Relaxed structures from a DFT study of interstitial Ag at the Lomer edge dislocation in Si (Fd-3m)

They can include metastable forms and reference structures, such as a clean host or a free molecule. Learned potentials proposed many of the starting structures, and made any amorphous part.

The defect in the dipole's cell (AgSi560, charge -1), relaxed in r2SCAN:
561
Lattice="19.118 -19.3038 -1.9265 19.1181 19.3038 1.9234 0 0 15.3992" pbc="T T T"
Si 19.202 -17.245 -0.002
Si 21.219 -15.863 -0.002
Si 17.395 -15.834 -0.002
Si 15.894 -11.678 -0.001
Si 19.63 -11.737 -0.001
Si 23.472 -11.731 -0.002
Si 12.123 -11.557 -0.001
Si 25.453 -10.369 -0.002
Si 10.191 -10.292 -0.001
Si 14.048 -10.293 -0.001
Si 17.784 -10.317 -0.001
Si 21.554 -10.344 -0.002
Si 8.275 -6.471 -0.001
Si 12.118 -6.469 -0.001
Si 15.829 -6.307 -0.001
Si 19.533 -6.193 -0.001
Si 23.392 -6.17 -0.004
Si 27.344 -6.042 -0.006
Si 31.279 -6.043 -0.009
Si 10.196 -5.237 -0.001
Si 6.492 -5.022 -0.001
Si 13.901 -5.019 -0.002
Si 17.583 -4.813 -0.002
Si 21.397 -4.806 -0.002
Si 25.287 -4.75 -0.012
Si 33.341 -4.745 -0.013
Si 29.317 -4.603 -0.032
Si 9.008 -1.242 -0.002
Si 11.39 -1.241 -0.001
Si 5.416 -0.763 -0.001
Si 14.98 -0.761 -0.002
Si 1.547 -0.707 -0.001
Si 18.842 -0.704 -0.002
Si 22.699 -0.664 -0.003
Si 35.915 -0.663 -0.006
Si 26.597 -0.523 -0.015
Si 32.002 -0.529 -0.014
Si 18.857 -18.589 1.924
Si 17.582 -14.48 1.924
Si 21.398 -14.493 1.923
Si 19.534 -13.103 1.924
Si 23.399 -13.134 1.923
Si 15.826 -12.99 1.925
Si 10.194 -9.011 1.924
Si 14.05 -9.008 1.924
Si 17.785 -8.981 1.924
Si 21.554 -8.954 1.924
Si 25.451 -8.934 1.923
Si 29.312 -8.925 1.922
Si 8.261 -7.746 1.924
Si 12.126 -7.745 1.924
Si 15.894 -7.62 1.924
Si 19.63 -7.56 1.924
Si 23.472 -7.567 1.923
Si 27.377 -7.481 1.923
Si 10.198 -3.99 1.924
Si 6.588 -3.72 1.924
Si 13.81 -3.717 1.924
Si 17.392 -3.457 1.923
Si 21.206 -3.437 1.924
Si 25.117 -3.375 1.923
Si 33.506 -3.369 1.922
Si 29.311 -3.209 1.923
Si 8.509 -2.475 1.923
Si 11.886 -2.475 1.924
Si 4.991 -2.097 1.925
Si 15.407 -2.092 1.923
Si 19.197 -2.045 1.923
Si 23.036 -2.01 1.923
Si 35.587 -2.014 1.922
Si 26.954 -1.875 1.923
Si 31.65 -1.886 1.921
Ag 29.29 -0.607 1.93
Si 7.944 1.898 1.924
Si 12.451 1.899 1.923
Si 3.942 2.025 1.924
Si 16.447 2.027 1.922
Si 20.298 2.056 1.922
Si 24.08 2.105 1.923
Si 34.527 2.111 1.922
Si 27.607 2.486 1.922
Si 31.003 2.488 1.922
Si 10.199 3.114 1.923
Si 6.049 3.345 1.924
Si 14.345 3.348 1.923
Si 18.287 3.443 1.922
Si 22.1 3.472 1.922
Si 25.681 3.727 1.923
Si 32.926 3.732 1.922
Si 29.305 3.992 1.923
Si 8.26 7.486 1.924
Si 12.13 7.488 1.924
Si 16.033 7.574 1.923
Si 19.871 7.568 1.922
Si 23.607 7.624 1.922
Si 27.377 7.745 1.923
Si 10.197 8.929 1.923
Si 14.057 8.936 1.923
Si 17.949 8.961 1.923
Si 21.718 8.987 1.922
Si 25.453 9.009 1.923
Si 23.682 12.995 1.922
Si 16.113 13.135 1.921
Si 19.977 13.11 1.922
Si 18.114 14.499 1.922
Si 21.93 14.489 1.923
Si 19.202 -17.245 3.849
Si 21.219 -15.863 3.849
Si 15.894 -11.677 3.85
Si 19.63 -11.736 3.849
Si 23.472 -11.731 3.848
Si 12.123 -11.556 3.849
Si 25.453 -10.368 3.848
Si 10.191 -10.292 3.849
Si 14.048 -10.293 3.849
Si 17.784 -10.316 3.849
Si 21.555 -10.344 3.849
Si 8.275 -6.471 3.849
Si 12.117 -6.469 3.849
Si 15.829 -6.307 3.849
Si 19.533 -6.193 3.849
Si 10.196 -5.237 3.849
Si 6.492 -5.022 3.849
Si 13.901 -5.02 3.849
Si 17.582 -4.813 3.849
Si 21.397 -4.806 3.849
Si 9.008 -1.242 3.848
Si 11.39 -1.241 3.849
Si 5.416 -0.763 3.85
Si 14.98 -0.761 3.849
Si 1.546 -0.706 3.85
Si 18.841 -0.704 3.849
Si 35.915 -0.663 3.849
Si 7.551 0.547 3.849
Si 12.847 0.549 3.848
Si 3.609 0.671 3.85
Si 16.785 0.676 3.848
Si 20.65 0.715 3.848
Si 28.102 1.244 3.839
Si 30.509 1.248 3.844
Si 10.197 4.575 3.849
Si 6.174 4.744 3.849
Si 14.216 4.744 3.848
Si 18.103 4.81 3.848
Si 21.912 4.824 3.849
Si 25.598 5.025 3.85
Si 33.015 5.028 3.85
Si 29.307 5.235 3.849
Si 8.236 6.039 3.849
Si 12.158 6.041 3.848
Si 16.107 6.172 3.848
Si 19.965 6.203 3.848
Si 23.67 6.312 3.848
Si 27.385 6.469 3.848
Si 31.227 6.472 3.848
Si 21.721 10.322 3.848
Si 25.456 10.294 3.848
Si 14.055 10.368 3.848
Si 17.951 10.35 3.848
Si 16.034 11.736 3.848
Si 19.876 11.743 3.848
Si 23.612 11.682 3.847
Si 12.132 11.822 3.849
Si 22.124 15.844 3.848
Si 18.303 15.868 3.848
Si 20.317 17.254 3.848
Si 17.396 -15.833 3.852
Si 23.393 -6.17 3.851
Si 27.344 -6.042 3.851
Si 31.279 -6.043 3.853
Si 25.287 -4.751 3.858
Si 33.341 -4.745 3.856
Si 29.317 -4.603 3.877
Si 22.699 -0.664 3.851
Si 26.597 -0.522 3.862
Si 32.002 -0.529 3.857
Si 24.492 0.783 3.86
Si 34.12 0.784 3.854
Si 18.851 -18.59 5.773
Si 17.583 -14.479 5.776
Si 21.398 -14.492 5.774
Si 19.535 -13.102 5.775
Si 23.4 -13.133 5.773
Si 15.826 -12.991 5.775
Si 10.194 -9.011 5.774
Si 14.049 -9.009 5.774
Si 17.785 -8.98 5.774
Si 21.554 -8.954 5.774
Si 25.45 -8.934 5.774
Si 29.312 -8.925 5.773
Si 8.261 -7.746 5.774
Si 12.126 -7.745 5.774
Si 15.894 -7.621 5.774
Si 19.63 -7.56 5.774
Si 23.471 -7.568 5.776
Si 27.375 -7.481 5.777
Si 10.198 -3.99 5.774
Si 6.587 -3.72 5.774
Si 13.811 -3.717 5.773
Si 17.394 -3.456 5.774
Si 21.215 -3.435 5.774
Si 25.15 -3.341 5.773
Si 33.467 -3.335 5.772
Si 29.307 -3.101 5.769
Si 8.509 -2.475 5.773
Si 11.887 -2.475 5.774
Si 4.989 -2.097 5.774
Si 15.409 -2.094 5.773
Si 19.201 -2.045 5.773
Si 23.052 -2.015 5.774
Si 35.573 -2.017 5.772
Si 27.037 -1.882 5.771
Si 31.572 -1.889 5.772
Si 7.944 1.898 5.774
Si 12.452 1.899 5.774
Si 3.942 2.025 5.775
Si 16.447 2.028 5.773
Si 20.297 2.057 5.774
Si 24.076 2.107 5.782
Si 34.53 2.111 5.779
Si 27.607 2.471 5.786
Si 31.002 2.476 5.788
Si 10.199 3.114 5.774
Si 6.048 3.345 5.774
Si 14.345 3.348 5.773
Si 18.287 3.443 5.774
Si 22.098 3.474 5.777
Si 25.684 3.721 5.773
Si 32.923 3.726 5.773
Si 29.303 3.98 5.769
Si 8.26 7.487 5.774
Si 12.13 7.488 5.773
Si 16.033 7.574 5.773
Si 19.87 7.569 5.773
Si 23.607 7.624 5.774
Si 27.377 7.746 5.773
Si 10.197 8.929 5.774
Si 14.057 8.936 5.773
Si 17.949 8.962 5.773
Si 21.718 8.987 5.773
Si 25.452 9.009 5.773
Si 23.683 12.994 5.773
Si 16.113 13.135 5.775
Si 19.977 13.111 5.773
Si 18.113 14.5 5.774
Si 21.93 14.489 5.773
Si 19.2 -17.246 7.698
Si 21.218 -15.864 7.698
Si 17.391 -15.838 7.698
Si 15.894 -11.677 7.699
Si 19.631 -11.735 7.699
Si 23.472 -11.731 7.699
Si 12.121 -11.56 7.699
Si 25.453 -10.368 7.699
Si 10.19 -10.293 7.699
Si 14.046 -10.295 7.698
Si 17.784 -10.316 7.699
Si 21.555 -10.343 7.699
Si 8.275 -6.471 7.699
Si 12.118 -6.469 7.698
Si 15.829 -6.306 7.699
Si 19.534 -6.192 7.699
Si 23.396 -6.163 7.698
Si 27.348 -6.028 7.697
Si 31.271 -6.029 7.695
Si 10.196 -5.236 7.699
Si 6.491 -5.021 7.699
Si 13.901 -5.019 7.698
Si 17.583 -4.813 7.698
Si 21.398 -4.804 7.699
Si 25.289 -4.739 7.697
Si 33.335 -4.735 7.696
Si 29.312 -4.567 7.695
Si 9.008 -1.242 7.698
Si 11.39 -1.241 7.699
Si 5.414 -0.763 7.699
Si 14.982 -0.761 7.698
Si 1.542 -0.707 7.7
Si 18.846 -0.704 7.699
Si 22.711 -0.664 7.699
Si 35.904 -0.662 7.697
Si 26.644 -0.54 7.698
Si 31.963 -0.541 7.698
Si 7.55 0.547 7.699
Si 12.848 0.549 7.698
Si 3.607 0.67 7.699
Si 16.788 0.675 7.697
Si 20.657 0.714 7.698
Si 24.518 0.769 7.699
Si 34.097 0.771 7.697
Si 28.115 1.237 7.705
Si 30.495 1.239 7.705
Si 10.197 4.575 7.699
Si 6.174 4.744 7.699
Si 14.216 4.745 7.698
Si 18.103 4.811 7.699
Si 21.909 4.826 7.701
Si 25.598 5.022 7.699
Si 33.015 5.027 7.698
Si 29.307 5.232 7.694
Si 8.236 6.039 7.699
Si 12.157 6.041 7.699
Si 16.107 6.173 7.699
Si 19.964 6.205 7.699
Si 23.67 6.311 7.699
Si 27.385 6.468 7.696
Si 31.227 6.47 7.695
Si 21.72 10.323 7.697
Si 25.456 10.293 7.698
Si 14.057 10.366 7.701
Si 17.951 10.35 7.699
Si 16.035 11.735 7.7
Si 19.876 11.744 7.698
Si 23.612 11.681 7.698
Si 12.134 11.819 7.703
Si 22.12 15.845 7.698
Si 18.294 15.87 7.699
Si 20.312 17.253 7.698
Si 18.851 -18.59 9.623
Si 17.583 -14.479 9.621
Si 21.397 -14.493 9.622
Si 19.534 -13.103 9.622
Si 23.399 -13.134 9.622
Si 15.825 -12.991 9.623
Si 10.194 -9.011 9.623
Si 14.05 -9.008 9.623
Si 17.786 -8.98 9.624
Si 21.556 -8.952 9.623
Si 25.452 -8.93 9.623
Si 29.312 -8.922 9.622
Si 8.261 -7.746 9.624
Si 12.126 -7.745 9.623
Si 15.894 -7.621 9.623
Si 19.631 -7.559 9.624
Si 23.473 -7.564 9.623
Si 27.377 -7.474 9.622
Si 10.198 -3.99 9.623
Si 6.586 -3.72 9.624
Si 13.811 -3.716 9.623
Si 17.396 -3.456 9.623
Si 21.217 -3.434 9.623
Si 25.158 -3.343 9.623
Si 33.46 -3.337 9.622
Si 29.305 -3.106 9.622
Si 8.508 -2.475 9.623
Si 11.887 -2.475 9.623
Si 4.988 -2.097 9.624
Si 15.41 -2.093 9.623
Si 19.203 -2.046 9.623
Si 23.055 -2.015 9.623
Si 35.568 -2.017 9.621
Si 27.048 -1.89 9.623
Si 31.563 -1.892 9.621
Si 7.944 1.898 9.623
Si 12.452 1.899 9.623
Si 3.941 2.024 9.624
Si 16.448 2.027 9.622
Si 20.3 2.055 9.622
Si 24.085 2.1 9.623
Si 34.522 2.104 9.621
Si 27.616 2.477 9.622
Si 30.996 2.478 9.623
Si 10.199 3.113 9.623
Si 6.048 3.345 9.624
Si 14.346 3.348 9.622
Si 18.289 3.442 9.622
Si 22.104 3.468 9.622
Si 25.689 3.718 9.622
Si 32.92 3.723 9.622
Si 29.306 3.99 9.622
Si 8.26 7.487 9.624
Si 12.13 7.488 9.624
Si 16.032 7.574 9.624
Si 19.868 7.571 9.623
Si 23.606 7.625 9.622
Si 27.378 7.743 9.623
Si 10.197 8.93 9.624
Si 14.058 8.936 9.625
Si 17.948 8.963 9.624
Si 21.717 8.988 9.622
Si 25.454 9.007 9.622
Si 23.682 12.995 9.622
Si 16.108 13.141 9.623
Si 19.975 13.111 9.623
Si 18.111 14.5 9.623
Si 21.928 14.489 9.623
Si 19.201 -17.245 11.547
Si 21.219 -15.864 11.547
Si 17.395 -15.833 11.545
Si 15.894 -11.678 11.547
Si 19.63 -11.736 11.547
Si 23.472 -11.731 11.546
Si 12.123 -11.556 11.548
Si 25.453 -10.368 11.546
Si 10.191 -10.292 11.548
Si 14.048 -10.293 11.548
Si 17.784 -10.317 11.548
Si 21.555 -10.344 11.547
Si 8.275 -6.471 11.549
Si 12.117 -6.469 11.548
Si 15.829 -6.307 11.548
Si 19.534 -6.192 11.548
Si 23.397 -6.163 11.549
Si 27.348 -6.028 11.549
Si 31.271 -6.029 11.549
Si 10.196 -5.236 11.548
Si 6.492 -5.022 11.548
Si 13.901 -5.02 11.548
Si 17.583 -4.814 11.548
Si 21.398 -4.805 11.548
Si 25.289 -4.738 11.548
Si 33.335 -4.735 11.547
Si 29.311 -4.567 11.549
Si 9.008 -1.242 11.548
Si 11.39 -1.24 11.548
Si 5.414 -0.763 11.549
Si 14.982 -0.761 11.548
Si 1.542 -0.707 11.549
Si 18.846 -0.704 11.548
Si 22.711 -0.664 11.548
Si 35.904 -0.662 11.545
Si 26.643 -0.54 11.548
Si 31.963 -0.541 11.545
Si 7.55 0.547 11.548
Si 12.848 0.549 11.548
Si 3.607 0.67 11.549
Si 16.788 0.675 11.546
Si 20.657 0.714 11.547
Si 24.518 0.77 11.547
Si 34.097 0.771 11.545
Si 28.115 1.237 11.538
Si 30.495 1.239 11.541
Si 10.197 4.575 11.548
Si 6.174 4.743 11.549
Si 14.216 4.744 11.547
Si 18.104 4.81 11.546
Si 21.91 4.825 11.544
Si 25.598 5.022 11.545
Si 33.014 5.026 11.546
Si 8.236 6.039 11.548
Si 12.158 6.04 11.548
Si 16.108 6.171 11.547
Si 19.964 6.203 11.545
Si 23.67 6.311 11.545
Si 27.385 6.467 11.549
Si 31.227 6.47 11.548
Si 21.72 10.323 11.547
Si 25.456 10.294 11.547
Si 14.054 10.373 11.548
Si 17.949 10.353 11.548
Si 16.033 11.739 11.548
Si 19.875 11.744 11.548
Si 23.612 11.681 11.547
Si 12.13 11.828 11.548
Si 22.119 15.846 11.548
Si 18.291 15.871 11.548
Si 20.31 17.253 11.547
Si 29.306 5.231 11.551
Si 18.857 -18.589 13.472
Si 17.582 -14.48 13.472
Si 21.398 -14.493 13.472
Si 19.534 -13.103 13.472
Si 23.4 -13.133 13.472
Si 15.826 -12.99 13.472
Si 10.194 -9.011 13.473
Si 14.05 -9.008 13.473
Si 17.785 -8.981 13.473
Si 21.553 -8.955 13.472
Si 25.45 -8.934 13.471
Si 29.312 -8.925 13.471
Si 8.261 -7.746 13.473
Si 12.126 -7.745 13.473
Si 15.894 -7.62 13.473
Si 19.63 -7.56 13.472
Si 23.471 -7.568 13.47
Si 27.375 -7.481 13.468
Si 10.198 -3.99 13.473
Si 6.587 -3.72 13.473
Si 13.811 -3.717 13.473
Si 17.395 -3.456 13.473
Si 21.215 -3.435 13.473
Si 25.15 -3.341 13.473
Si 33.467 -3.335 13.471
Si 29.307 -3.101 13.475
Si 8.509 -2.475 13.473
Si 11.887 -2.475 13.473
Si 4.99 -2.097 13.474
Si 15.409 -2.094 13.472
Si 19.201 -2.045 13.472
Si 23.052 -2.015 13.473
Si 35.573 -2.017 13.47
Si 27.037 -1.882 13.474
Si 31.572 -1.888 13.472
Si 7.944 1.898 13.473
Si 12.452 1.899 13.473
Si 3.942 2.024 13.473
Si 16.447 2.027 13.471
Si 20.297 2.057 13.471
Si 24.076 2.107 13.464
Si 34.529 2.111 13.464
Si 27.606 2.472 13.456
Si 31 2.475 13.458
Si 10.199 3.113 13.473
Si 6.048 3.345 13.473
Si 14.345 3.348 13.472
Si 18.287 3.443 13.471
Si 22.098 3.474 13.467
Si 25.683 3.721 13.471
Si 32.922 3.725 13.472
Si 29.302 3.979 13.476
Si 8.26 7.487 13.473
Si 12.13 7.488 13.472
Si 16.033 7.573 13.47
Si 19.871 7.568 13.471
Si 23.607 7.624 13.47
Si 27.377 7.746 13.472
Si 10.197 8.93 13.472
Si 14.058 8.935 13.47
Si 17.95 8.961 13.471
Si 21.718 8.986 13.471
Si 25.453 9.009 13.472
Si 23.682 12.995 13.472
Si 16.108 13.141 13.473
Si 19.975 13.111 13.472
Si 18.111 14.5 13.472
Si 21.928 14.489 13.472
Si 7.551 0.547 15.398
Si 12.847 0.549 15.397
Si 3.609 0.671 15.399
Si 16.785 0.675 15.396
Si 20.65 0.715 15.396
Si 24.492 0.783 15.386
Si 34.12 0.783 15.389
Si 28.1 1.244 15.403
Si 30.507 1.246 15.402
Si 10.197 4.575 15.398
Si 6.174 4.744 15.398
Si 14.216 4.744 15.397
Si 18.103 4.81 15.396
Si 21.912 4.824 15.396
Si 25.598 5.024 15.394
Si 33.015 5.029 15.395
Si 29.307 5.235 15.395
Si 8.236 6.039 15.398
Si 12.157 6.041 15.397
Si 16.107 6.172 15.397
Si 19.965 6.203 15.396
Si 23.67 6.312 15.396
Si 27.385 6.469 15.397
Si 31.227 6.472 15.396
Si 17.952 10.349 15.396
Si 21.721 10.322 15.396
Si 25.456 10.294 15.397
Si 14.057 10.366 15.395
Si 16.035 11.735 15.395
Si 19.877 11.743 15.396
Si 23.612 11.682 15.397
Si 12.134 11.819 15.393
Si 22.12 15.845 15.397
Si 18.295 15.87 15.397
Si 20.312 17.253 15.397
